TlErIn2Br6 (R3, rhombohedral) was studied in r2SCAN+rVV10 shifted to the HSE06 gap, where its refractive index at 589 nm (across c) equals 2.22 and its refractive index at 589 nm (along c) equals 2.18.
Ti2Ni2InBi (I-42d, tetragonal) was studied in r2SCAN, where its mean Bader charge (Ti) equals 1.36 e, its mean Bader charge (Ni) equals -1.07 e, its mean Bader charge (In) equals -0.15 e and its mean Bader charge (Bi) equals -0.43 e.
6H hexagonal perovskite CsNiF3 was studied in r2SCAN+U, where its mean Bader basin volume (Cs) equals 28.7 Å³, its mean Bader basin volume (Ni) equals 9.1 Å³ and its mean Bader basin volume (F) equals 13.0 Å³.
C7H3AsF8N4S3 (P-1, triclinic) was studied in r2SCAN+rVV10, where its volume equals 12.7 Å³ per atom.
Au8Zn2Ga (C2/m, monoclinic) was studied in r2SCAN, where its absorption of a small sphere in water (400 to 700 nm) equals 20 μm²/μm³ and its absorption of a small sphere in water (700 to 1350 nm) equals 2.6 μm²/μm³.
Tl2PbCu(NO2)6 (Fmmm) was studied in r2SCAN+U, where its field gradient Vzz (Tl) equals -2.35 ×10²¹ V/m², its field gradient's asymmetry (Tl) equals 0.61, its field gradient Vzz (Pb) equals -9.18 ×10²¹ V/m², its field gradient's asymmetry (Pb) equals 0.13, its field gradient Vzz (Cu) equals -15.3 ×10²¹ V/m² and its field gradient's asymmetry (Cu) equals 0.15.
Cs2RbYF6 (P-1) was studied in r2SCAN, where its electron density of states mass equals 0.49 m_e, its effective density of conduction states at 300 K equals 8.6e+18 per cm³, its distance to the next conduction band equals 1.18 eV, its hole mass equals 14 m_e, its hole density of states mass equals 13 m_e and its effective density of valence states at 300 K equals 1.1e+21 per cm³.
La2MgIr4Ga3 (P-4m2, tetragonal) was studied in r2SCAN, where its electrons per atom (filled shells, La 5d) equals 2.0, its band centre from the Fermi level (filled shells, La 5d) equals -2.91 eV, its electrons per atom (filled shells, La 4f) equals 0.2, its band centre from the Fermi level (filled shells, La 4f) equals -1.97 eV, its electrons per atom (filled shells, Ir 5d) equals 8.2 and its band centre from the Fermi level (filled shells, Ir 5d) equals -2.46 eV.
Within r2SCAN, Zr6IrZn5 (Cmmm, orthorhombic) is found to have a permittivity at 633 nm (ε1) of 2.6 and a permittivity at 633 nm (ε2) of 25.
Within r2SCAN+U, Gd3FeO6 (Cmc21, orthorhombic) is found to have a theoretical least direct gap of 3.27 eV.
NiRhIrPt (P4mm, tetragonal) was studied in r2SCAN, where its states at the Fermi level equals 0.92 per eV per atom.
Na2Mg2F7 (Fd-3m, cubic) was studied in r2SCAN, where its volume equals 12.3 Å³ per atom.
SrNi2Ir (R3m) was studied in r2SCAN, where its magnetic moment equals 0.21 μB per atom.
IrPd2Al8 (C2/m, monoclinic) was studied in r2SCAN, where its resistivity times mean free path along worst axis equals 26.3 ×10⁻¹⁶ Ω m².
Within r2SCAN, Hf4Ru7Si6 (Im-3m, cubic) is found to have a field gradient Vzz (Hf) of 39.3 ×10²¹ V/m², a field gradient's asymmetry (Hf) of 0.00, a quadrupole coupling size (Hf) of 3201 MHz, a highest NQR line (Hf) of 686 MHz, a field gradient Vzz (Si) of -0.25 ×10²¹ V/m² and a field gradient's asymmetry (Si) of 0.00.
Within r2SCAN, Mg2Pd3Al2 (R-3m, rhombohedral) is found to have a mean Bader basin volume (Mg) of 5.6 Å³, a mean Bader basin volume (Pd) of 27.7 Å³ and a mean Bader basin volume (Al) of 9.9 Å³.
Sc3Cu4Ga2 (C2/m, monoclinic) was studied in r2SCAN, where its interband ε2 (3 eV) equals 9.5 and its interband ε2 (5 eV) equals 9.4.
Within r2SCAN shifted to the HSE06 gap + SOC, RbYbI3 (Pnma, orthorhombic) is found to have a refractive index at 589 nm (along a) of 1.92, a refractive index at 589 nm (along b) of 2.01 and a refractive index at 589 nm (along c) of 1.90.
RbSrTiF6 (Imma, orthorhombic) was studied in r2SCAN+U, where its formation energy equals -3.73 eV per atom.
Ca2Ni2GaC (Immm, orthorhombic) was studied in r2SCAN (remark: metallic, and in good metals electrons carry most of the heat), where its bulk over shear modulus equals 2.14, its longitudinal sound speed equals 5.56 km/s, its transverse sound speed equals 2.98 km/s, its mean sound speed equals 3.33 km/s, its Debye temperature equals 380 K and its minimum lattice thermal conductivity equals 0.94 W/(m K).
Within r2SCAN, NaCe2N3 (Immm, orthorhombic) is found to have an electron density of states mass of 25 m_e, an effective density of conduction states at 300 K of 3.2e+21 per cm³, a distance to the next conduction band of 0.00 eV, a hole mass of 1.6 m_e, a hole density of states mass of 3.7 m_e and an effective density of valence states at 300 K of 1.8e+20 per cm³.
Within r2SCAN, LaGd2Mg3Pd2Au (Amm2, orthorhombic) is found to have a quadrupole coupling size (Gd) of 133 MHz, a highest NQR line (Gd) of 68.4 MHz, a field gradient Vzz (Pd) of 9.97 ×10²¹ V/m², a field gradient's asymmetry (Pd) of 0.67, a quadrupole coupling size (Pd) of 159 MHz and a highest NQR line (Pd) of 44.5 MHz.
Sc2MgPt (P4/mmm, tetragonal) was studied in r2SCAN, where its plasma frequency equals 4.30 eV, its rms Fermi velocity equals 5.14 ×10⁵ m/s, its resistivity times mean free path equals 14.3 ×10⁻¹⁶ Ω m², its lowest plasma frequency equals 3.33 eV, its highest plasma frequency equals 4.70 eV and its resistivity times mean free path along best axis equals 12.1 ×10⁻¹⁶ Ω m².
Within r2SCAN, YRuB2 (Pnma, orthorhombic) is found to have a colour CIELAB (L*) of 76, a colour CIELAB (a*) of 1, a colour CIELAB (b*) of 9 and a colour CIELAB (C*) of 9.